KScHf2O6 (potassium scandium hafnium oxide) (space group P4/mmm) was studied in DFT (PBE), where its heat of formation equals -2.91 eV/atom.
Within PET-OMat-S (machine-learned potential), the Co-Ni-Pt compound Co3NiPt4 (space group Im-3m) is found to have a heat of formation of 0.05 eV/atom.
Within DFT-LDA, Ta3WC4 (space group C2/m) (C2/m order with 46% unlike pairs) is found to have a heat of formation of -0.49 eV/atom.
CaMg3O8 (calcium magnesium oxide) (space group R-3) was studied in SevenNet-l3i5 (machine-learned potential), where its heat of formation equals -1.76 eV/atom.
HgZn5Te6 (mercury zinc telluride) (space group Pm) was studied in DFT-LDA, where its heat of formation equals -0.18 eV/atom.
Within DFT (PBEsol), beta-tridymite silica is found to have a heat of formation of -2.87 eV/atom. In experiments on SiO2 (quartz, P3121), the formation enthalpy is -217.5 kcal/mol, or -3.144 eV/atom (298 K).
Within PBE+D3, Ag4Cu5Sn2Sb (silver copper tin antimonide) (space group Cm) (remark: doubtful: it includes the strain energy of another functional's geometry) is found to have a heat of formation of 0.05 eV/atom.
Within DFT (PBE), Ho2Fe3Sb4 (holmium iron antimonide) (space group I4/mmm) is found to have a heat of formation of -0.31 eV/atom.
Within DFT (PBEsol), LaAlSi2O7 (space group C2) is found to have a heat of formation of -3.00 eV/atom.
In2GaN3 (indium gallium nitride) (space group Cm) was studied in DFT (PBE) (remark: doubtful: it includes the strain energy of another functional's geometry), where its heat of formation equals -0.01 eV/atom.
Within DFT (PBE), Cd2TeSe (space group P4mm) (remark: doubtful: it includes the strain energy of another functional's geometry) is found to have a heat of formation of -0.37 eV/atom.
Within DFT (PBEsol), La2MoO6 (lanthanum molybdenum oxide) (space group P-31m) is found to have a heat of formation of -2.70 eV/atom.
Within DFT (PBEsol), ScInN2 (scandium indium nitride) (space group Cmmm) (remark: doubtful: it includes the strain energy of another functional's geometry) is found to have a heat of formation of -0.91 eV/atom.
Ge2SbGaTe5 (space group P3m1) was studied in DFT-LDA (remark: doubtful: it includes the strain energy of another functional's geometry), where its heat of formation equals -0.10 eV/atom.
Within DFT (PBE), Zr4Cr4Si5P2 (space group I4/mmm) is found to have a heat of formation of -0.71 eV/atom.
SnSi3 (tin silicide) (space group Cm) was studied in DFT-LDA (remark: doubtful: it includes the strain energy of another functional's geometry), where its heat of formation equals 0.15 eV/atom.
Within DFT (PBEsol), LaCoAs3 (lanthanum cobalt arsenide) (space group C2/m) is found to have a heat of formation of -0.35 eV/atom.
Within DFT-LDA, TaNbVN3 (tantalum niobium vanadium nitride) (space group P3m1) is found to have a heat of formation of -1.53 eV/atom.
Al5P2As3 (space group R3m) was studied in r²SCAN+D3(BJ) (remark: doubtful: it includes the strain energy of another functional's geometry), where its heat of formation equals -0.64 eV/atom.
Within DFT (PBE), Zr2SiN4 (space group I-42d) is found to have a heat of formation of -1.32 eV/atom.
PbSiCSn (space group P3m1) was studied in DFT (PBEsol), where its heat of formation equals 0.88 eV/atom.
K2WCl6 (potassium hexachlorotungstate(IV)) (space group Fm-3m) was studied in SCAN (remark: doubtful: it includes the strain energy of another functional's geometry), where its heat of formation equals -1.49 eV/atom. Measurements on it find a formation enthalpy of -1380 kJ/mol, or -1.589 eV/atom (single crystal, 298 K).
Within DFT (PBE), PbSiAs2 (space group R3m) (remark: doubtful: it includes the strain energy of another functional's geometry) is found to have a heat of formation of 0.10 eV/atom.
AlTaO4 (space group Pc) was studied in DFT (PBEsol) (remark: doubtful: it includes the strain energy of another functional's geometry), where its heat of formation equals -3.00 eV/atom.